Simulation summary

Formula; Case; Method; Remark; Lowest segregation energy, referenced to a substitutional site in bulk Ru (negative values favour segregation) [eV]
Mg at the (11-22)[1-100] symmetric tilt grain boundary in hcp Ru; one solute atom per 0.95 nm²; r2SCAN meta-GGA; this method missed its lab check; -0.48
Ru(0001)/double-layer graphene coincidence interface containing Ti; one solute atom in 0.82 nm², cells matched 13:16 at the surfaces, in-plane twist 13.9°, graphene strains -1% and -1%; RPBE+D4; "not checked against measurements; an idealized interface, with no sites tried inside the graphene; its dispersion energy is unsure; its electronic state is unsure"; -0.59